Crystal & Method & Remark & Result \\
\hline
LaZn/4H-SiC(0001) metal-semiconductor junction & DFT-r2SCAN & - & interface energy 1.42 J/m² \\
Cr3Ge/BP(110) metal-semiconductor junction & DFT-r2SCAN & - & interface energy 2.42 J/m² \\
Ga0.625Al0.375N/Ga0.3125Al0.6875N (substrate: AlN(0001)) & HSE06 + spin-orbit coupling & - & electron barrier from the first layer into the second 0.419 eV; calculated first layer's gap 4.133 eV; calculated second layer's gap 4.797 eV \\
amorphous HfSiO4 with a largely disordered HfPt overlayer, with 4.5 interfacial O atoms per nm² & DFT-r2SCAN & a learned potential made the glass; this method failed its lab check & effective work function 3.960 eV \\
P63/mmc Os(0001) on Fd-3m SrPd2(111) & r2SCAN+rVV10 & - & work of separation 2.87 J/m²; shortest distance across 2.74 Å; contact potential 2.53 eV \\
P63/mmc Ti2AlN(0001) on P-4m2 Si3Ge(112) [diamond structure (110)] & r2SCAN+rVV10 & this method failed a lab check: work of separation & work of separation 3.96 J/m² \\
amorphous HfO2 with a FeIr overlayer & r2SCAN with HSE06 band edges & a learned potential made the glass; doubtful & hole barrier 3.339 eV \\
SrZrO3/Ba0.5Sr0.5Zr0.25Hf0.75O3 (substrate: SrZrO3(001)) & a dielectric-dependent hybrid + spin-orbit coupling & - & hole barrier from the first layer into the second -0.050 eV; calculated first layer's gap 5.925 eV; calculated second layer's gap 5.857 eV \\